HSE06 (relaxed in HSE06) predicts that nitrogen incorporated in place of oxygen in a low-density amorphous InGaZnO4 network (mass density 5.24 g/cm³) (at an O site originally bonded to Ga at 1.86 Å, Ga at 1.88 Å, Zn at 2.04 Å) (remark: a learned potential made the glass; not checked against measurements, and a related check on crystals missed; one site in one model) has an effective correlation energy U of 0.60 eV.

r2SCAN+rVV10 predicts that a surface Co atom (bonded to 7 Si, and to Si of the adsorbate; 0.5 Å below the adsorbate-free surface's top heavy atom) beside reacted SiH2(NHtBu)2 (split into C8H21N2Si (on Co and Si) and H (on Co and Si)) on clean Si-Co-Si trilayer-terminated CoSi2(111) (coverage 0.91 per nm²) (remark: other products may be lower) has a length of the shortest cobalt–silicon bond of 2.22 Å, a length of the longest cobalt–silicon bond of 2.41 Å and a d(Co–Si_ads) of 2.28 Å.

r2SCAN-D4//rev-vdW-DF2 gives the sublimation 1/3 Ga3(C6H14Sb)3(Me)6(s) → GaC8H20Sb(g) (C6H14Sb has SMILES C[CH](C)[Sb-][CH](C)C) (molecular crystal, space group P21/c, 4 formula units per primitive cell) (remark: the same calculation in rev-vdW-DF2 missed its lab check on differences between like compounds) a magnitude of the static lattice energy (vibrations neglected) of 143.3 kJ/mol and a Δ_subH at 298 K (approximated by static Δ_subE − 2RT) of 138.3 kJ/mol.

r2SCAN+rVV10 gives Mg-doped antipolar orthorhombic Pbca ZrO2 with 3.12% Mg on the cation sites and 1.56% charge-compensating O vacancies on the O sites (clamped to the polar phase's (001) plane at -3% biaxial strain, in its own lowest orientation, one quasi-random Zr31MgO63 cell) an effective coordination number around Mg of 5.8, a mean bond length at Mg sites of 2.122 Å, an effective coordination number around Zr of 6.7, a mean bond length at Zr sites of 2.138 Å, an effective coordination number around O of 3.4 and a mean bond length at O sites of 2.136 Å.

HISS gives substitutional C at the Si site near the interface between SiO2 and the polar faces of 4H-SiC (0.8 Å into the 4H-SiC from interface 1, the Si face, (0001), of 4H-SiC against SiO2, at a site bonded to 3 C + 1 O) (remark: one site in one model; a metastable level in HSE06; the same calculation in HSE06 missed its lab check) a thermodynamic charge-state transition energy (0/-1) measured from the valence band top of 4H-SiC of 3.42 eV.

PBEsol on r2SCAN geometries predicts that the recoil ejection of OH from the surface of hydroxylated monoclinic HfO2(-111), with 2.3 terminal OH and 2.3 bridging OH per nm² (kick along the outward normal to the group OH as a whole, which has 1 O-Hf bond to the surface and whose O lies 0.57 Å below the highest atom, 1.31 nm² cell at 0 K) (remark: not checked against measurements) has an energy to remove a neutral OH fragment to infinity without any relaxation of 6.25 eV.

r2SCAN ΔSCF on r2SCAN+rVV10 geometries predicts that a C atom (in C4H13MoN2; bonded to 3 H and N; 2.5 Å above the adsorbate-free surface's top heavy atom; one of 2 alike) of the adsorbed product of the step O-Mo(NMe2)3* → O-MoH(NMe2)2* + MeN=CH2 (earlier: Mo(NMe2)4 binds at O-H and loses NMe2 as HNMe2) on silanol-terminated SiO2 (α-cristobalite, (101) face) with 4.9 single ≡Si–OH sites per nm² (coverage 0.61 per nm²) (remark: not checked against measurements; not fully relaxed in its magnetic state; the product may have lower forms) has a core-level C 1s binding-energy shift (relative to C bonded to 3 H and N in gaseous Mo(NMe2)4) of 0.96 eV, an initial-state part of the C 1s shift (relative to C bonded to 3 H and N in gaseous Mo(NMe2)4) of 1.40 eV and a final-state (screening) part of the C 1s shift (relative to C bonded to 3 H and N in gaseous Mo(NMe2)4) of -0.44 eV.

r2SCAN predicts that a Ga atom (bonded to 4 O; to 5 O without the defect; 2.05 Å from the defect) at an O vacancy (charge +2; the missing O was bonded to 1 In, 1 Ga and 2 Zn; nearest metals Zn at 2.0 Å, Ga at 2.1 Å, In at 2.3 Å, Zn at 2.8 Å and Zn at 3.0 Å) in a-InGaZnO (In:Ga:Zn = 5:1:6) (remark: such values missed their lab check; a learned potential made the glass) has a ⁷¹Ga quadrupole coupling constant (C_Q) of 27.0 MHz and an EFG tensor asymmetry of 0.48.